DFT results

| crystal | space group | case | observed | method | result |
|---|---|---|---|---|---|
| Na₂TaNbO₆ (sodium tantalum niobium oxide) | #225 | - | - | GGA-PBE | Voigt–Reuss–Hill shear modulus 107.0 GPa; Young's modulus (Voigt–Reuss–Hill average) 269.9 GPa; energy difference ΔE with respect to the P4mm phase 3.82 meV per atom |
| BiScAl₂O₆ (bismuth scandium aluminum oxide) | #14 | - | - | SevenNet-0+D3(BJ) (machine-learned potential) | Voigt–Reuss–Hill shear modulus 56.21 GPa; Young's modulus (Voigt–Reuss–Hill average) 147.2 GPa |
| IrCoNiAl3 | P4mm | - | - | PET-OMat-S (machine-learned potential) | Voigt–Reuss–Hill shear modulus 93.38 GPa; Young's modulus (Voigt–Reuss–Hill average) 239.3 GPa; elastic stiffness constant C11 272.0 GPa; elastic stiffness constant C12 134.2 GPa; elastic stiffness constant C13 144.4 GPa; elastic stiffness constant C33 253.6 GPa |
| L10 CoNi | #123 | - | CoNi (fcc, Fm-3m): shear modulus = 69.6 GPa, Young's modulus = 183.4 GPa (tensile test) | MEAM (force field) | Voigt–Reuss–Hill shear modulus 96.84 GPa; Young's modulus (Voigt–Reuss–Hill average) 251.3 GPa; elastic stiffness constant C11 342.4 GPa; elastic stiffness constant C12 108.8 GPa; elastic stiffness constant C13 168.2 GPa; elastic stiffness constant C33 288.8 GPa |
| PbSeO₄ (lead selenate) | #15 | - | - | SevenNet-l3i5 (machine-learned potential) | Voigt–Reuss–Hill shear modulus 10.88 GPa; Young's modulus (Voigt–Reuss–Hill average) 28.66 GPa |
| Ru-Ni-Cu compound Ru₂NiCu | #160 | - | - | PET-OMat-S (machine-learned potential) | Voigt–Reuss–Hill shear modulus 99.78 GPa; Young's modulus (Voigt–Reuss–Hill average) 258.6 GPa; elastic stiffness constant C11 389.6 GPa; elastic stiffness constant C12 146.2 GPa; elastic stiffness constant C13 119.3 GPa; elastic stiffness constant C33 357.5 GPa |
| Sc4Sb2O | I4/mmm | - | - | MACE-MPA-0 (machine-learned potential) | Voigt–Reuss–Hill shear modulus 17.17 GPa; Young's modulus (Voigt–Reuss–Hill average) 48.18 GPa; elastic stiffness constant C11 139.5 GPa; elastic stiffness constant C12 62.94 GPa; elastic stiffness constant C13 55.01 GPa; elastic stiffness constant C33 121.0 GPa |
| HfScB2 | Pmc21 | - | - | PET-MAD-S 1.6 (machine-learned potential) | Voigt–Reuss–Hill shear modulus 100.8 GPa; Young's modulus (Voigt–Reuss–Hill average) 230.9 GPa; Poisson's ratio (Voigt–Reuss–Hill average) 0.145; polycrystalline longitudinal sound velocity 5.598 km s⁻¹; S-wave velocity of the polycrystalline material 3.606 km s⁻¹; ΘD (elastic) 499.6 K |
| zinc blende hafnium carbide | #216 | - | HfC (B1 NaCl, Fm-3m): shear modulus = 195 GPa (298 K); HfC (rocksalt, Fm-3m): Young's modulus = 420 GPa (298 K) | r2SCAN+rVV10 | Voigt–Reuss–Hill shear modulus 40.08 GPa; Young's modulus (Voigt–Reuss–Hill average) 111.5 GPa; elastic stiffness constant C11 194.2 GPa; elastic stiffness constant C12 158.7 GPa; elastic stiffness constant C44 68.49 GPa |
| Co-Ni-Cu compound CoNiCu₂ | #156 | - | - | EAM (force field) | Voigt–Reuss–Hill shear modulus 60.06 GPa; Young's modulus (Voigt–Reuss–Hill average) 157.8 GPa; elastic stiffness constant C11 245.3 GPa; elastic stiffness constant C12 120.5 GPa; elastic stiffness constant C13 70.88 GPa; elastic stiffness constant C33 258.1 GPa |
| In2SeS | P-3m1 | - | - | PET-OMAD-S+D3(BJ) (machine-learned potential) | Voigt–Reuss–Hill shear modulus 18.43 GPa; Young's modulus (Voigt–Reuss–Hill average) 47.53 GPa; elastic stiffness constant C11 72.48 GPa; elastic stiffness constant C12 30.87 GPa; elastic stiffness constant C13 19.43 GPa; elastic stiffness constant C33 58.97 GPa |
| MgO (magnesium oxide) | #136 | at the lattice parameters of ZnO | unstrained MgO (Fm-3m): shear modulus = 129 GPa, Young's modulus = 310 GPa (ceramic, typical value) | GGA-PBEsol | Voigt–Reuss–Hill shear modulus 31.06 GPa; Young's modulus (Voigt–Reuss–Hill average) 85.66 GPa; elastic stiffness constant C11 123.2 GPa; elastic stiffness constant C12 108.6 GPa; elastic stiffness constant C13 104.4 GPa |
| nantokite (copper(I) chloride) | - | R3m symmetry prior to optimization | shear modulus = 8.78 GPa (zincblende, Hill average from single-crystal stiffnesses, ultrasonic pulse), Young's modulus = 24.8 GPa, Poisson's ratio = 0.396 (zincblende, Hill average from single-crystal stiffnesses, ultrasonic pulse), transverse speed of sound = 1.456 km/s (zincblende, Hill average from single-crystal stiffnesses, ultrasonic pulse) | GGA-PBEsol | Voigt–Reuss–Hill shear modulus 9.61 GPa; Young's modulus (Voigt–Reuss–Hill average) 27.42 GPa; energy relative to wurtzite -0.65 meV per atom; Poisson's ratio (Voigt–Reuss–Hill average) 0.427; S-wave velocity of the polycrystalline material 1.473 km s⁻¹ |
| pyrite-type platinum diphosphide | - | - | - | r²SCAN | Voigt–Reuss–Hill shear modulus 132.5 GPa; Young's modulus (Voigt–Reuss–Hill average) 323.4 GPa; elastic stiffness constant C11 438.5 GPa; elastic stiffness constant C12 70.25 GPa; elastic stiffness constant C44 106.0 GPa |
| ZrTi2NbO8 | P-1 | - | - | SevenNet-0 (machine-learned potential) | Voigt–Reuss–Hill shear modulus 76.98 GPa; Young's modulus (Voigt–Reuss–Hill average) 204.2 GPa |
| Ga₄SbAs₃ | #215 | - | - | PET-OMat-S (machine-learned potential) | Voigt–Reuss–Hill shear modulus 35.14 GPa; Young's modulus (Voigt–Reuss–Hill average) 86.67 GPa; elastic stiffness constant C11 87.31 GPa; elastic stiffness constant C12 37.55 GPa; elastic stiffness constant C44 44.29 GPa; Poisson's ratio (Voigt–Reuss–Hill average) 0.233 |